## strontium-doped Hf₀.₅Zr₀.₅O₂, antipolar orthorhombic phase (Pbca), 3.12% of cation sites doped, 1.56% of oxygen sites vacant as compensation, film constrained in plane to the (001) net of the polar phase, biaxially strained by -2%, own lowest-energy orientation, alloy modeled by one Zr₁₆Hf₁₅SrO₆₃ SQS
HSE06 on r2SCAN+rVV10 geometries results
remark: not checked against measurements
relative energy with respect to the ferroelectric Pca2_1 film: -45.3 meV per formula unit

## Mo(110)-supported Nb6 cluster, lowest in energy among the flat-lying isomers
r2SCAN+rVV10 results
shortest Nb-Nb distance in the cluster: 2.70 Å
nearest-neighbour distance to surface Mo: 2.52 Å
Q_Bader of the cluster: 1.02 e
net Hirshfeld spin moment of the cluster: 0.0 μ_B
adhesion energy relative to the free cluster frozen in its supported geometry (positive = bound): 24.91 eV

## indium phosphide (InP), point defect Si_P, charge 0, spin 1/2, about Cs symmetry, nucleus: Si with 4 In at 2.55 to 2.65 Å, part of the defect and with the most spin
PBEsol on HSE06 geometries results
remark: sensitive to the k-mesh
net spin within the atom's Voronoi cell: 0.154 electrons

## surface step Rh(acac)3* → Rh(CH₃C(O)CHC(CH₂)O)(acac)2* + H* on a slab of Rh(111) carrying 3.2 preadsorbed C₂H₅ per nm², 1.57 nm² cell, acac: acetylacetonate
RPBE//rev-vdW-DF2 results
remark: any barrier to entering the layer is left out
Ea,app (from the gas-phase reactant): 4.24 eV

## the reaction AlH(CH3)2* → AlH(CH3)* + CH3* on Al-terminated Al3Ti(110) precovered with 10.0 Cl per nm², 1.4 nm² cell
harmonic transition-state theory on rev-vdW-DF2 results
remark: this method missed its lab check on clean surfaces' barriers; the layer has a lower arrangement that the search missed; the surface itself rearranges; may include a further rebuilding of the surface; any barrier to entering the layer is left out; only an estimate, as no saddle converged
log10 γ (reaction probability per gas-phase collision with the surface, no blocking by the layer, 300 °C): -5.4

## shorted capacitor of polar (Pca21) Hf0.5Zr0.5O2 (001) on Ti-ended TiN(111) and under RuAl(110), 8 cation planes thick, ordered alloy, rock-salt TiN and CsCl-type RuAl strained to fit the film, abrupt single-domain model, polarization counted from cubic fluorite, polarized away from the top interface, planes counted from the interface that the polarization points away from
r2SCAN+rVV10 results
remark: not checked against measurements; the film became distorted at an interface
PDOS of cation plane 1 at the Fermi level: 0.073 per eV per cation
PDOS of cation plane 2 at the Fermi level: 0.0044 per eV per cation
PDOS of cation plane 3 at the Fermi level: 0.00039 per eV per cation
PDOS of cation plane 4 at the Fermi level: 7.6e-05 per eV per cation
PDOS of cation plane 5 at the Fermi level: 0.00050 per eV per cation
PDOS of cation plane 6 at the Fermi level: 0.0080 per eV per cation

## zinc blende Si₀.₅Ge₀.₅, point defect Hg_Si, an ordered alloy, charge -1, spin 1/2, about Cs symmetry, nucleus: Si with 4 Ge at 2.40 Å, 5.97 Å from the atom with the most spin, mean of 2 alike
DFT-HSE06 results
remark: sensitive to the k-mesh
net spin within the atom's Voronoi cell: 0.016 electrons
s-projected spin magnetization within the atom's PAW sphere: 0.001 electrons
l = 1 component of the spin population in the atom's PAW sphere: 0.006 electrons

## isolated Nb adatom on Pd(111)
transition-state theory on r2SCAN+rVV10 with PBEsol's prefactor results
remark: this method missed its lab check on barriers; the slab's magnetism may be an artefact
rate constant k_hop(25 °C) per path, easiest direction: 1.4e+11 s⁻¹

## CO-adsorbed graphite(0001), non-dissociative adsorption, θ = 0.77 nm⁻²
r2SCAN+rVV10 results
adsorption energy E_ads (negative = exothermic): -0.14 eV

## amorphous oxide of Ga and Zn in the atomic ratio 5:1, O atom (bonded to 3 Ga; 3.68 Å from the defect) at interstitial H (charge +1; as a hydroxyl; nearest metals Ga at 2.4 Å, Ga at 2.4 Å, Ga at 2.8 Å, Zn at 2.9 Å and Ga at 3.0 Å)
DFT-r2SCAN results
remark: such values missed their lab check; a learned potential made the glass
nuclear quadrupole coupling constant C_Q of ¹⁷O: 5.62 MHz
quadrupolar asymmetry parameter ηQ: 0.47

## fluorinated anatase TiO2(101), with 10.3 F per nm², reaction Ti* + F* + HI(g) → TiI* + HF(g) at a top Ti atom (originally bonded to 4 O and 2 F), 1.16 nm² cell
ωB97M-V//r2SCAN+rVV10 results
remark: not checked against measurements
reaction energy of ligand uptake: 0.32 eV

## a bilayer of ZrSSe (S-Zr-Se from the bottom) on HfSe2 in AbC AcB stacking, sites lettered from the bottom, anions in capitals, strained to a common lattice
HSE06 on r2SCAN+rVV10 geometries results
remark: not checked against measurements
computed band-gap energy: 1.10 eV

## the reactant complex of the gas-phase protolysis W(CH3O)2Br3 + CH3OH → W(CH3O)3Br2 + HBr, doublet
ωB97X-D3(BJ) results
hydrogen–bromine distance for the bond that the reaction forms: 2.49 Å
MBO of the H–Br bond that forms in the reaction: 0.06

## polar o-ZrO₂ with 6.25% of the cations replaced by La and 1.56% of the O sites left vacant as compensation, film constrained in plane to the (001) net of the polar phase, biaxially strained by -1%, own lowest-energy orientation, alloy modeled by one Zr₃₀La₂O₆₃ SQS
HSE06 on r2SCAN+rVV10 geometries results
remark: not checked against measurements
computed band-gap energy (counting any defect levels): 4.94 eV

## hydroxylated wurtzite ZnO(0001), with 5.6 bridging OH per nm², reaction O-H* + Ti(OiPr)4 → O-Ti(OiPr)3* + iPrOH (first ligand exchange), 1.08 nm² cell
transition-state theory on rev-vdW-DF2//r2SCAN+rVV10 results
remark: r2SCAN+rVV10 missed its lab check on barriers; crowded by its periodic images; the polar slab has an unscreened field; the products lie above the transition state
base-10 logarithm of the rate constant (s⁻¹) at 100 °C, with the adsorbed state as the initial state: 4.0
base-10 logarithm of the rate constant (s⁻¹) at 200 °C, with the adsorbed state as the initial state: 5.9
base-10 logarithm of the rate constant (s⁻¹) at 300 °C, with the adsorbed state as the initial state: 7.0
base-10 logarithm of the rate constant (s⁻¹) at 400 °C, with the adsorbed state as the initial state: 7.9

## fragmentation of surface-bound SiCl₂CH₃ into CH₃ and SiCl₂ adsorbates on NiSi(010) (Ni and Si in the terminating layer, unit cell edges b < a < c)
harmonic transition-state theory on r2SCAN+rVV10//rev-vdW-DF2 results
remark: the same calculation in rev-vdW-DF2 missed its lab check on barriers
log10 k_fwd (s⁻¹) at 200 °C: 1.6
log10 k_fwd (s⁻¹) at 300 °C: 3.5
log10 k_fwd (s⁻¹) at 400 °C: 4.9
base-10 logarithm of the per-site reverse rate constant in s⁻¹ at 300 °C and unit coverages: -2.2

## aqueous conversion of [La(HSO4)(H2O)7]²⁺ (square antiprismatic, singlet, ligand bound by 1 sulfuryl O, protonated at sulfuryl O) to [La(HSO4)(H2O)8]²⁺ (tricapped trigonal prismatic, singlet, ligand bound by 1 sulfuryl O, protonated at sulfuryl O), balanced by liquid water; ligand, in any protonation state: sulfate
r2SCAN-D4/SMD//B3LYP-D4 with no outer waters results
remark: not checked against measurements
standard Gibbs free energy change at 25 °C: -0.7 kJ mol⁻¹

## amorphous oxide of In and Zn in the atomic ratio 1:5, Zn atom (bonded to 4 O; 2.82 Å from the defect) at an O vacancy with one H 2.3 Å away (charge -1; as H on metal; the missing O was bonded to 1 In and 4 Zn; the metals nearest to the vacant site are Zn at 1.5 Å, Zn at 1.7 Å, Zn at 2.0 Å, Zn at 2.4 Å and In at 2.4 Å)
LAK on r2SCAN geometries results
remark: such values missed their lab check; a learned potential made the glass; it may ionize in a larger cell; metals trap two of the electrons, and in HSE06 such forms are almost never as stable as charge +1
zinc-67 quadrupolar coupling C_Q: -9.4 MHz

## the reaction Co(CH2CHCH2)(CO)3* → Co(CO)3* + CH2CHCH2* on Si-terminated CoSi2(111) precovered with 6.1 Co per nm², 1.49 nm² cell
optB88-vdW//rev-vdW-DF2 results
remark: the same calculation in rev-vdW-DF2 missed its lab check on clean surfaces' barriers; the barrier may be far too high, as the path may not begin at the reactant's lowest pose; a lower path, on which other bonds change too, may exist; only an estimate, as no saddle converged
Ea,app (from the gas-phase reactant): -1.71 eV

## gaseous AsHMe, name: hydrido(methyl)arsenic
binary-encounter-Bethe (BEB) theory on G0W0 levels//ωB97X-D3(BJ) results
remark: not checked against measurements
σ_ion (total, electron impact, 70 eV): 7.96 Å²
σ_ion (total, electron impact, 100 eV): 7.41 Å²
σ_ion (total, electron impact, 200 eV): 5.52 Å²
σ_ion (total, electron impact, 500 eV): 3.08 Å²
σ_ion (total, electron impact, 1000 eV): 1.83 Å²

## ferroelectric Pca2_1 ZrO₂(111) film sandwiched between Ru(0001) electrodes under short-circuit conditions, 6 cation planes thick, hcp Ru strained to fit the film, abrupt single-domain model, polarization counted from cubic fluorite, with 1/2 N added for each outermost cation at its top interface, polarized away from the top interface
LDA on r2SCAN+rVV10 geometries results
remark: not checked against measurements; includes any change in the interface's reconstruction
excess-N formation energy E_f relative to the stoichiometric interface (μN from N₂ at 0 K, uncorrected): -0.82 eV per N added

## the aqueous cleavage of the Si-Si bond of SiH2(SiH3)-SiH3 (a cluster model of silicon) by HF, 1 further explicit water, etchant at 1 mol/L, associative path
ωB97M-V/SMD//B3LYP-D4 results
remark: this method missed its lab check
ΔE_elec of the reactant complex vs. separated reactants: -10.4 kJ mol⁻¹
relative electronic energy of TS1 (Si–F formation and H transfer, separated reactants set to zero): 103.0 kJ mol⁻¹
relative electronic energy of TS2 (Si-Si breaking and H transfer) vs. separated reactants: 103.4 kJ mol⁻¹
electronic energy change from the isolated reactants to the product complex: -93.1 kJ mol⁻¹

## gas-phase addition pathway from Ta((CH₃)₃CN)(N(CH₃)₂)3 + Si₂H₆ to Ta(SiH₃NC(CH₃)₃)(N(CH₃)₂)3(SiH₃)
ωB97X-D3(BJ) results
Hirshfeld (stockholder) charge of tantalum in the product: 0.60 e
Hirshfeld partial charge on Si at the reaction center of the product: 0.31 e

## tetragonal (P42/nmc) phase of HfO₂ doped with In on 6.25% of cation sites, with 1.56% of the O sites vacant for charge compensation, film constrained in plane to the (001) net of the polar phase, biaxially strained by -2%, own lowest-energy orientation, alloy modeled by one Hf₃₀In₂O₆₃ SQS
HSE06 on r2SCAN+rVV10 geometries results
remark: not checked against measurements; the tetragonal cell is distorted, and is tetragonal only on average
HOMO offset relative to the polar Pca2_1 film, with levels aligned at the anions: -0.02 eV
conduction-band offset relative to the polar Pca21 film (anion-aligned): 0.16 eV

## α-cristobalite SiO₂(101) with a single-silanol surface concentration of 4.9 × 10¹⁴ cm⁻², reaction Zr-O-H* + ZrCl4 → Zr-O-ZrCl3* + HCl (next cycle's ligand exchange; following O-H* + ZrCl4 → O-ZrCl3* + HCl and then O-ZrCl3* + H2O → O-ZrCl2(OH)* + HCl and then O-ZrCl2(OH)* + H2O → O-ZrCl(OH)2* + HCl and then O-ZrCl(OH)2* + H2O → O-Zr(OH)3* + HCl; the grafted Zr is bonded to one O and one OH of the surface), 1.63 nm² surface cell
transition-state theory on r2SCAN+rVV10 results
remark: this method missed its lab check on barriers; a lower path may exist; the products lie above the transition state
log_10 k(100 °C) for barrier crossing by the adsorbed reactant (k in s⁻¹): -1.7
log_10 k(200 °C) for barrier crossing by the adsorbed reactant (k in s⁻¹): 1.4
log_10 k(300 °C) for barrier crossing by the adsorbed reactant (k in s⁻¹): 3.4
log_10 k(400 °C) for barrier crossing by the adsorbed reactant (k in s⁻¹): 4.8

## amorphous oxide of Ga and Zn in the atomic ratio 1:5, O atom (bonded to 4 Zn; 3.01 Å from the defect) at interstitial H (charge -1; as H on metal; nearest metals Zn at 1.6 Å, Zn at 1.7 Å, Zn at 2.5 Å, Zn at 3.0 Å and Ga at 3.0 Å)
DFT-r2SCAN results
remark: such values missed their lab check; a learned potential made the glass; usually not the lowest form at this charge; includes a lasting rearrangement of the glass
nuclear quadrupole coupling constant C_Q of ¹⁷O: 2.36 MHz
quadrupolar asymmetry parameter ηQ: 0.73

## amorphous In-Ga-Zn oxide (In:Ga:Zn = 1:3:6), O atom (bonded to 2 Ga and 1 Zn; 2.60 Å from the defect) at interstitial H (charge -1; as H on metal; nearest metals Zn at 1.6 Å, Zn at 1.8 Å, Zn at 2.6 Å, Ga at 2.9 Å and Ga at 3.4 Å)
HSE06 on r2SCAN geometries results
remark: such values missed their lab check; a learned potential made the glass; usually not the lowest form at this charge; includes a lasting rearrangement of the glass
nuclear quadrupole coupling constant C_Q of ¹⁷O: 4.46 MHz

## amorphous GeSe network, one N2 molecule
r2SCAN on r2SCAN+rVV10 geometries results
remark: not checked against measurements; a learned potential made the glass; in some cells a lower path may be missing, or the top is approximate, as no saddle converged, or the barrier is only a lower bound for its path
energy barrier for permeation from the gas phase to the highest saddle point on the most favourable path through the glass, median across 5 simulation cells: 1.73 eV
median diffusion barrier over 5 cells (highest point on the lowest-barrier path through the glass, relative to the lowest-energy site): 1.44 eV

## reaction Co(tmeda)(CH3)Cl* + H* → Co(tmeda)Cl* + CH4* on Al/Co-terminated CoAl(110), tmeda: tetramethylethylenediamine
optB88-vdW//rev-vdW-DF2 results
remark: this method puts whole depositions too far uphill
reaction energy at infinite separation of the adsorbed species: -0.58 eV

## reaction Ru(tmm)(CO)3* + O* → Ru(tmm)(CO)2* + CO2* on Ru(10-15) precovered with 8.9 O per nm², 1.69 nm² cell, tmm: trimethylenemethane
harmonic transition-state theory on r2SCAN+rVV10//rev-vdW-DF2 results
remark: the same calculation in rev-vdW-DF2 missed its lab check on clean surfaces' barriers; the layer rearranges into a higher form than its reference, and a lower one may exist; an adsorbed state may be short-lived; the layer rearranges into a lower form than its reference; the layer has a lower arrangement that the search missed; the barrier may be far too high, as the path may not begin at the reactant's lowest pose; the search may have missed a lower arrangement of the layer; the barrier may be too low, as DFT didn't follow the whole path; DFT didn't follow the whole path; may be too fast, as any rise to the separated fragments isn't counted
base-10 logarithm of the per-site forward rate constant in s⁻¹ at 200 °C and unit coverages: -4.9
base-10 logarithm of the per-site forward rate constant in s⁻¹ at 300 °C and unit coverages: -1.8
base-10 logarithm of the per-site forward rate constant in s⁻¹ at 400 °C and unit coverages: 0.4

## (2×2) phase of fcc-site O on Ir(111) at 1/4 ML coverage, Si atom (bonded to 3 H, and to Ir of the surface) of intact adsorbed SiH3, at a coverage of 0.98/nm²
r2SCAN ΔSCF on r2SCAN+rVV10 geometries results
remark: its lab check passed, but had no case like this; at best metastable, as a reacted form is lower
Si 2p3/2 core-level binding energy relative to EF (calibrated against one experimental peak): 98.63 eV

## non-crystalline In–Ga–Zn oxide with [In]:[Ga]:[Zn] = 3:1:1, O vacancy holding one H (charge 0; as H on metal; the missing O was bonded to 3 In; nearest metals In at 2.0 Å, In at 2.1 Å, In at 2.1 Å, Ga at 3.5 Å and In at 3.8 Å)
LAK on r2SCAN geometries results
remark: not checked against measurements; a learned potential made the glass; it may ionize in a larger cell; this form is never the stable one in HSE06
square root of the second central moment of the full EPR spectrum due to In, Ga and H hyperfine interactions: 506.1 mT
RMS field spread σB of the whole In, Ga and H EPR hyperfine pattern about its center of gravity (largest single-nucleus contribution excluded): 28.6 mT
participation ratio (PR) of the spin density as a fraction of a roughly 170-atom cell: 0.035